r2SCAN meta-GGA gives Ga2Nb3HfC2 [P3m1] an elastic stiffness constant C11 of 323 GPa, an elastic stiffness constant C12 of 99.0 GPa, an elastic stiffness constant C13 of 122 GPa, an elastic stiffness constant C33 of 287 GPa, an elastic stiffness constant C44 of 130 GPa and an elastic stiffness constant C14 of 0.9 GPa.
r2SCAN meta-GGA predicts that Cu2Sr2Si [C2/c] has an elastic stiffness constant C44 of 24.4 GPa, an elastic stiffness constant C55 of 36.9 GPa, an elastic stiffness constant C66 of 19.1 GPa, an elastic stiffness constant C15 of -8.6 GPa, an elastic stiffness constant C25 of 5.7 GPa and an elastic stiffness constant C35 of -12.6 GPa.
r2SCAN+rVV10 predicts that C14H17ClN2 [P-1] has an elastic stiffness constant C11 of 22.9 GPa, an elastic stiffness constant C12 of 12.4 GPa, an elastic stiffness constant C13 of 7.9 GPa, an elastic stiffness constant C22 of 19.7 GPa, an elastic stiffness constant C23 of 6.7 GPa and an elastic stiffness constant C33 of 30.6 GPa.
r2SCAN meta-GGA gives Ca2CuAg [P21/m] an elastic stiffness constant C46 of -0.6 GPa.
r2SCAN meta-GGA predicts that SrIrSn [C2/m] has an elastic stiffness constant C46 of 11.2 GPa.
r2SCAN+rVV10 gives RhCa2Ba2 [C2/m] an elastic stiffness constant C11 of 21.6 GPa, an elastic stiffness constant C12 of 11.8 GPa, an elastic stiffness constant C13 of 5.2 GPa, an elastic stiffness constant C22 of 30.1 GPa, an elastic stiffness constant C23 of 12.6 GPa and an elastic stiffness constant C33 of 26.4 GPa.
r2SCAN meta-GGA predicts that Rh3BaSi2 [Imma] has an elastic stiffness constant C44 of 84.4 GPa, an elastic stiffness constant C55 of 73.3 GPa and an elastic stiffness constant C66 of 63.9 GPa.
r2SCAN meta-GGA predicts that BiLa3O6 [R-3] has an elastic stiffness constant C11 of 185 GPa, an elastic stiffness constant C12 of 81.9 GPa, an elastic stiffness constant C13 of 99.5 GPa, an elastic stiffness constant C33 of 148 GPa, an elastic stiffness constant C44 of 39.3 GPa and an elastic stiffness constant C14 of 0.5 GPa.
r2SCAN meta-GGA predicts that Co2Ni [P-3m1] has an elastic stiffness constant C11 of 411 GPa, an elastic stiffness constant C12 of 156 GPa, an elastic stiffness constant C13 of 117 GPa, an elastic stiffness constant C33 of 421 GPa, an elastic stiffness constant C44 of 88.4 GPa and an elastic stiffness constant C14 of -43.0 GPa.
r2SCAN meta-GGA gives BaAl2GeS6 [P1] an elastic stiffness constant C45 of 3.4 GPa, an elastic stiffness constant C46 of 1.6 GPa and an elastic stiffness constant C56 of 3.6 GPa.
r2SCAN meta-GGA predicts that Sn2ZnRh2 [P4/mbm] has an elastic stiffness constant C11 of 176 GPa, an elastic stiffness constant C12 of 122 GPa, an elastic stiffness constant C13 of 131 GPa, an elastic stiffness constant C33 of 175 GPa, an elastic stiffness constant C44 of 68.1 GPa and an elastic stiffness constant C66 of 54.2 GPa.
r2SCAN meta-GGA predicts that SnFeMn2 [Imm2] has an elastic stiffness constant C11 of 102 GPa, an elastic stiffness constant C12 of 68.5 GPa, an elastic stiffness constant C13 of 89.3 GPa, an elastic stiffness constant C22 of 159 GPa, an elastic stiffness constant C23 of 72.9 GPa and an elastic stiffness constant C33 of 123 GPa.